## zinc blende GaN with Sr on 12.5% of the cation sites and Zr on 12.5% of the cation sites, stress-free, one quasi-random Ga36Sr6Zr6N48 cell
r²SCAN results
remark: not checked against measurements; sensitive to the k-mesh or electronic state
energy relative to the wurtzite phase: 43.2 meV per formula unit

## bare AlN(101̄0) surface, intact adsorbed octafluorocyclobutane, surface concentration Γ = 1.08 nm⁻²
r²SCAN on r²SCAN+rVV10 geometries results
ΔE_vac relative to the adsorbate-free surface: -0.45 eV

## a-InGaZnO (In:Ga:Zn = 3:2:1), Ga atom (bonded to 4 O at 1.80 to 1.88 Å), no defects, quench #8
LAK on r²SCAN geometries results
remark: such values missed their lab check; a learned potential made the glass; the sign means little, as η is near 1
quadrupole interaction constant C_Q of the ⁷¹Ga nucleus: -15.5 MHz

## ZrSSe stacked AbC BaC on a SnS₂ layer, its Se side down and S side up (Se-Zr-S), stacking sequence read from the bottom up, capital letters denote anions, lattice-matched by strain
HSE06-D3(BJ) on r²SCAN+rVV10 geometries results
remark: not checked against measurements
electrostatic potential offset between vacuum plateaus (top minus bottom): 2.7 mV

## bixbyite In2O3 (Ia-3), Zr on In's site next to a vacancy of In, charge -1, spin 1/2, on the In site with 6 O at a mean 2.18 Å and the In site with 6 O at a mean 2.19 Å, about C1 symmetry, nucleus: In with 6 O at 2.06 to 2.30 Å, 2.3 Å from the atom with the most spin
PBEsol on HSE06 geometries results
remark: this charge is never the stable one
quadrupolar coupling constant CQ of ¹¹⁵In: 99.7 MHz
net unpaired spin inside the atomic Voronoi polyhedron: -0.005 electrons

## amorphous gallium-zinc oxide (2:1 Ga:Zn), O atom (bonded to 1 Ga and 3 Zn; 2.85 Å from the defect) at an O vacancy holding two H (charge +2; as one H on metal and a hydroxyl; the missing O was bonded to 2 Ga and 2 Zn; nearest metals Ga at 1.9 Å, Zn at 1.9 Å, Ga at 2.4 Å, Zn at 2.5 Å and Zn at 3.3 Å)
LAK on r²SCAN geometries results
remark: such values missed their lab check; a learned potential made the glass
¹⁷O NMR quadrupolar coupling parameter C_Q: 1.50 MHz

## AlSc (Pm3̄m, no. 221), Hf substituting for Sc
optB86b-vdW on r²SCAN geometries results
remark: not checked against measurements
heat of solution of hafnium (references: bulk Hf and bulk Sc): 0.53 eV

## amorphous Si₄O₅N₂ network, reaction Si-N + HBr → Si-Br + H-N of one molecule with one Si-N bond, reactant complex, 1.73 Å bond chosen as representative, attacked site SiO_2N_2, leaving N bound to 3 Si at 123° and 125° to the reacting bond
r²SCAN+rVV10 results
remark: a learned potential made the glass
atoms-in-molecules (AIM) charge on the Si undergoing attack: 3.18 e
partial charge (Bader) on the leaving N: -2.33 e
net atomic charge of the molecule's Br from Bader analysis: -0.16 e
net atomic charge of the transferred H from Bader analysis: 0.20 e

## V_O–H complex near the a-Hf₀.₅Zr₀.₅O₂/a-SiO₂ interface, 1.2 Å deep in a-Hf₀.₅Zr₀.₅O₂, measured from interface 1
HISS results
remark: one site in one model; shallow levels aren't counted; the passivant doesn't stay bonded at the defect; includes a wider rearrangement of the stack
q(EF = E_VBM), a-Hf₀.₅Zr₀.₅O₂: 3 e
most stable charge state when EF lies at the CBM of a-Hf₀.₅Zr₀.₅O₂: 1 e

## Ho-doped tetragonal (P42/nmc) Hf₀.₅Zr₀.₅O₂ with Ho on 12.5% of cation sites and compensating vacancies on 3.12% of O sites, fully relaxed, single Hf₁₄Zr₁₄Ho₄O₆₂ SQS
HSE06 on r²SCAN+rVV10 geometries results
remark: not checked against measurements; 4f levels left out
offset of the highest occupied level from that of the polar Pca2_1 phase, aligned at the anions: -0.07 eV
CBM relative to the polar Pca21 phase's CBM, anion-aligned: 0.27 eV

## interstitial O atom in the vicinity of the a-HfO₂/a-Al₂O₃ interface, 3.2 Å from interface 2 inside amorphous HfO₂, coordinated by 1 Al + 1 Hf + 1 O in the +2 charge state and by 1 Al + 2 Hf in the -2 state
HSE06 results
remark: one site in one model; its depth differs with its charge
net magnetic moment (spin only) in charge state +2: 0.00 Bohr magnetons
O–O bond length, the shortest bond of the O atom, in charge state +2: 1.409 Å
intrinsic atomic orbital charge, O atom, q = +2: -0.43 e

## silicon (100) surface in the 2×1 reconstruction with one chlorine atom bonded to each dimer atom, N atom (in C6H18AlN3; bonded to 2 C and Al; one of 2 alike) of reacted Al(NMe2)3 (turned into C6H18AlClN3 (with Cl from the slab, on Si)), surface concentration Γ = 0.85 nm⁻²
HSE06 ΔSCF on r²SCAN+rVV10 geometries results
remark: its lab check passed, but had no case like this; other products may be lower
binding energy Eb of the nitrogen 1s level with respect to the vacuum level of the surface without adsorbates (calibrated to one measured line): 402.23 eV

## amorphous gallium-zinc oxide (5:1 Ga:Zn), O atom (bonded to 3 Ga at 1.83 to 2.08 Å), no defects, quench #7
LAK on r²SCAN geometries results
remark: such values missed their lab check; a learned potential made the glass
¹⁷O NMR quadrupolar coupling parameter C_Q: 5.36 MHz

## CH3OH adsorbed on Mo(110) precovered with 1.1 PhMe per nm², in-plane cell area 1.75 nm²
r²SCAN+rVV10//rev-vdW-DF2 results
remark: the same calculation in rev-vdW-DF2 missed its lab check on clean surfaces
energy of adsorption (negative = exothermic): -0.85 eV

## EtSH adsorbed on fluorinated MgO(111), with 13.1 bridging F per nm², adsorbed as the whole molecule, 1.09 per square nanometre
r²SCAN+rVV10 results
remark: not checked against measurements
adsorption energy, defined as E(adsorbate/surface) − E(surface) − E(free adsorbate): -0.26 eV

## amorphous indium-zinc oxide (1:1 In:Zn), O atom (bonded to 3 In and 1 Zn; 2.84 Å from the defect) at interstitial H (charge -1; as H on metal; nearest metals Zn at 1.6 Å, Zn at 1.6 Å, In at 2.9 Å, In at 2.9 Å and In at 3.2 Å)
r²SCAN results
remark: not checked against measurements; a learned potential made the glass; usually not the lowest form at this charge; includes a lasting rearrangement of the glass; without the cell's charged background, about 0.2 eV higher per unit of positive charge; with the core hole its sign may differ
initial-state O 1s core-level binding energy shift relative to the O average in the defect-free film: 0.08 eV
O 1s binding energy shift without final-state effects, relative to the same atom in the absence of the defect: -0.08 eV